Calculated properties

Compound & Symmetry & Case & Theory & Remark & Result \\
\hline
α-quartz SiO2 & - & oxygen self-interstitial, net spin 1 μB at charge +1 and 0 μB at charge 0, in a metastable form at charge +1 & r2SCAN meta-GGA & from an extrapolated curve; such barriers missed their lab check, and real ones can be far lower & classical barrier for hole capture at charge state 0 (configuration-coordinate diagram) 0.26 eV; ΔEb for h⁺ capture (Marcus), initial charge state 0 0.29 eV \\
4H-SiC & P63mc & Ta on Si's site, on the quasi-cubic site of Si, net spin 1 μB at charge 0 and 2 μB at charge -1 & r2SCAN meta-GGA & one charge would lose its carrier to a band; the carrier changes its orbital on the way; such barriers missed their lab check, and real ones can be far lower & classical electron trapping barrier from configuration-coordinate potential energy curves, defect charge 0 before capture 0.14 eV; Marcus activation energy for electron capture by the defect in charge state 0 0.14 eV \\
β-Si3N4 & P63/m & B on Si's site, net spin 1 μB at charge 0 and 0 μB at charge -1 & HSE06 hybrid DFT & from an extrapolated curve; such barriers missed their lab check, and real ones can be far lower & classical barrier for hole capture at charge state -1 (configuration-coordinate diagram) 0.00 eV; ΔEb for h⁺ capture (Marcus), initial charge state -1 0.00 eV \\
monoclinic HfO2 & - & pair made of fluorine on the oxygen site and an oxygen vacancy defect, on the O site with 3 Hf neighbours at a mean 2.08 Å and the O site with 3 Hf neighbours at a mean 2.08 Å, net spin 1 μB at charge +2 and 0 μB at charge +1, in a metastable form at charge +1 & HSE06 hybrid DFT & the pair isn't bound at some charges; such barriers missed their lab check, and real ones can be far lower & classical electron trapping barrier from configuration-coordinate potential energy curves, defect charge +2 before capture 0.17 eV; Marcus activation energy for electron capture by the defect in charge state +2 0.12 eV \\
diamond cubic Si & - & chlorine interstitial, net spin 0 μB at charge +1 and 1 μB at charge 0 & r2SCAN meta-GGA & depends on the cell's size; from an extrapolated curve; such barriers missed their lab check, and real ones can be far lower & classical electron trapping barrier from configuration-coordinate potential energy curves, defect charge +1 before capture 0.01 eV \\
zinc-blende GaP & - & gold on the gallium site, net spin 3 μB at charge +1 and 2 μB at charge 0 & HISS & the spin is unsure; such barriers missed their lab check, and real ones can be far lower & classical barrier for hole capture at charge state 0 (configuration-coordinate diagram) 0.00 eV; ΔEb for h⁺ capture (Marcus), initial charge state 0 0.00 eV \\
monoclinic Ga2O3 & - & tungsten on the gallium site, on the Ga site with 6 O neighbours at a mean 2.00 Å, net spin 0 μB at charge +3 and 1 μB at charge +2 & r2SCAN meta-GGA & from an extrapolated curve; such barriers missed their lab check, and real ones can be far lower & classical electron trapping barrier from configuration-coordinate potential energy curves, defect charge +3 before capture 0.14 eV \\
zinc-blende GaAs & F-43m & As on Ga's site, net spin 1 μB at charge +1 and 0 μB at charge 0 & HSE06 hybrid DFT & this level is far from its measurements; such barriers missed their lab check, and real ones can be far lower & classical electron trapping barrier from configuration-coordinate potential energy curves, defect charge +1 before capture 0.31 eV; Marcus activation energy for electron capture by the defect in charge state +1 0.31 eV; classical barrier for hole capture at charge state 0 (configuration-coordinate diagram) 1.38 eV; ΔEb for h⁺ capture (Marcus), initial charge state 0 1.09 eV \\
InGaZnO4 & P2/m & N on O's site, with its cations ordered, on the O site with 2 Ga + 2 Zn neighbours at a mean 2.03 Å, net spin 1 μB at charge 0 and 0 μB at charge -1 & HSE06 hybrid DFT & such barriers missed their lab check, and real ones can be far lower & classical electron trapping barrier from configuration-coordinate potential energy curves, defect charge 0 before capture 0.02 eV; Marcus activation energy for electron capture by the defect in charge state 0 0.01 eV; classical barrier for hole capture at charge state -1 (configuration-coordinate diagram) 0.54 eV; ΔEb for h⁺ capture (Marcus), initial charge state -1 0.24 eV \\
wurtzite GaN & P63mc & Sc on Ga's site next to a vacancy of Ga, net spin 2 μB at charge +1 and 3 μB at charge 0 & HISS & may be a broken-symmetry spin state; the spin is unsure; the pair isn't bound at some charges; such barriers missed their lab check, and real ones can be far lower & classical barrier for hole capture at charge state 0 (configuration-coordinate diagram) 0.07 eV; ΔEb for h⁺ capture (Marcus), initial charge state 0 0.08 eV \\
hafnon (HfSiO4) & - & phosphorus on the silicon site, net spin 1 μB at charge 0 and 0 μB at charge -1 & HSE06 hybrid DFT & one charge is never the lowest (negative U); it has rearranged away from the named sites; one vibration describes it poorly; such barriers missed their lab check, and real ones can be far lower & classical electron trapping barrier from configuration-coordinate potential energy curves, defect charge 0 before capture 0.01 eV; Marcus activation energy for electron capture by the defect in charge state 0 0.00 eV; classical barrier for hole capture at charge state -1 (configuration-coordinate diagram) 1.21 eV; ΔEb for h⁺ capture (Marcus), initial charge state -1 0.41 eV \\
monoclinic ZrO2 & P21/c, no. 14 & ruthenium on the zirconium site, net spin 1 μB at charge -3 and 0 μB at charge -4, in a metastable form at charge -3 & HISS & one charge is never the lowest (negative U); a lower electronic state was found; the carrier changes its orbital on the way; one vibration describes it poorly; such barriers missed their lab check, and real ones can be far lower & classical electron trapping barrier from configuration-coordinate potential energy curves, defect charge -3 before capture 0.46 eV; Marcus activation energy for electron capture by the defect in charge state -3 0.22 eV \\